First-principles data

According to r²SCAN0, gamma-LiBO$_{2}$ has a formation energy per atom of -2.6 eV per atom. When LiBO2 (P21/c) is measured, the formation enthalpy is -246.7 kcal/mol, or -2.674 eV/atom (298 K).